At the PBEsol level, a cadmium atom occupying a silver lattice site in AgC₂N₂H₄S (P1̄) (1 of 6 replaced) shows a cell parameter a of 6.045 angstrom, a unit-cell edge length b of 6.326 angstrom, a length of lattice vector c of 7.207 angstrom, a mean dopant–neighbour distance over the 2 closest atoms of 2.439 angstrom and a relative change in volume per atom of 2.669 %.

According to r2SCAN, IrSbAs (P2₁/c) has a cell parameter a of 6.383 angstrom, a unit-cell edge length b of 6.344 angstrom, a length of lattice vector c of 6.441 angstrom, a D_calc of 10.81 g/cm^3, a mean nearest-neighbour (NN) spacing of 2.526 angstrom and a lattice parameter β (conventional cell) of 113.6 °. In the lab, it shows a density of 11.04 g/cm³ (arsenopyrite, 298 K).

At the r2SCAN level, a silicon atom occupying a boron lattice site (next to 4 As) in B₄PAs₂Sb (R3m) (1 of 16 replaced) shows a cell parameter a of 3.467 angstrom, a length of lattice vector c of 33.82 angstrom, a mean dopant–neighbour distance over the 4 closest atoms of 2.282 angstrom and a relative change in volume per atom of 2.916 %.

At the r2SCAN level, YIr₂GaSi (P4/nmm) shows a cell parameter a of 4.086 angstrom and a length of lattice vector c of 10.25 angstrom.